Calculated properties

According to optB88-vdW on rev-vdW-DF2 geometries, an ordered monolayer of the carboxylic acid C13H26O2 (R-COOH → RCOO* + H*, R = dodecyl, H* on a surface anion) on pristine (110) surface of rutile TiO2 (remark: not checked against measurements; sensitive to the slab's thickness; a small difference, which magnifies errors; at one density or more, not every molecule is bonded to the surface; at one density or more, protons moved, so the layer isn't quite the equation's product) has a reaction energy per added molecule (on going from 3.49 to 5.23 per nm², negative if favourable) of -2.3 eV.

At the r2SCAN+rVV10 on rev-vdW-DF2 geometries level, an ordered monolayer of the amine C4H11N (R-NH2 → RNH2*, R = butyl) on unmodified tantalum (110) (remark: not checked against measurements; a small difference, which magnifies errors) shows a reaction energy per added molecule (on going from 3.72 to 4.35 per nm², negative if favourable) of -1.2 eV and a reaction energy per added molecule (on going from 4.35 to 5.21 per nm², negative if favourable) of -0.7 eV.

According to r2SCAN+rVV10 on rev-vdW-DF2 geometries, an ordered monolayer of the phosphonic acid C10H6F17O3P (R-PO(OH)2 → RPO3H* + ½ H2, R = 1H,1H,2H,2H-perfluorodecyl) on unmodified titanium (0001) (remark: not checked against measurements; r2SCAN+rVV10's magnetism here may be an artefact; a small difference, which magnifies errors; at one density or more, a packing with broken molecules is lower, so the layer may not last; at one density or more, without spin, though the layer may be magnetic; at one density or more, a packing that reacted further is lower, so the layer may not last) has a reaction energy per added molecule (on going from 2.69 to 3.37 per nm², negative if favourable) of -4.6 eV.

At the r2SCAN+rVV10 on rev-vdW-DF2 geometries level, an ordered monolayer of the phosphonic acid C4H11O3P (R-PO(OH)2 → RPO3H* + H*, R = butyl, H* on a surface anion) on bare MgO(100) surface (remark: not checked against measurements; a small difference, which magnifies errors) shows a reaction energy per added molecule (on going from 3.25 to 3.79 per nm², negative if favourable) of -2.3 eV.

At the BEEF-vdW on rev-vdW-DF2 geometries level, an ordered monolayer of the carboxylic acid C5H10O2 (R-COOH → RCOO* + H*, R = butyl, H* on a surface anion) on bare AlN(10-10) surface (remark: not checked against measurements; a small difference, which magnifies errors) shows a reaction energy per added molecule (on going from 2.59 to 3.24 per nm², negative if favourable) of -4.6 eV and a reaction energy per added molecule (on going from 3.24 to 4.32 per nm², negative if favourable) of -2.6 eV.

At the r2SCAN+rVV10 on rev-vdW-DF2 geometries level, an ordered monolayer of the carboxylic acid C12H22O2 (R-COOH → RCOO* + ½ H2, R = undec-10-enyl) on unmodified gold (111) (remark: not checked against measurements; without the herringbone reconstruction; a small difference, which magnifies errors) shows a reaction energy per added molecule (on going from 3.92 to 4.58 per nm², negative if favourable) of -0.7 eV and a reaction energy per added molecule (on going from 4.58 to 5.49 per nm², negative if favourable) of -1.5 eV.

At the optB88-vdW on rev-vdW-DF2 geometries level, an ordered monolayer of the phosphonic acid C6H7O3P (R-PO(OH)2 → RPO3H* + H*, R = phenyl, H* on a surface anion) on bare tetragonal SrTiO3(001), TiO2-ended (remark: not checked against measurements; a small difference, which magnifies errors; at one density or more, not every molecule is bonded to the surface; at one density or more, protons moved, so the layer isn't quite the equation's product) shows a reaction energy per added molecule (on going from 3.30 to 4.95 per nm², negative if favourable) of -1.7 eV.

According to r2SCAN+rVV10 on rev-vdW-DF2 geometries, an ordered monolayer of the carboxylic acid C12H24O2 (R-COOH → RCOO* + ½ H2, R = undecyl) on unmodified nickel (111) (remark: not checked against measurements; a small difference, which magnifies errors) has a reaction energy per added molecule (on going from 3.85 to 4.81 per nm², negative if favourable) of -2.1 eV and a reaction energy per added molecule (on going from 4.81 to 5.50 per nm², negative if favourable) of -1.8 eV.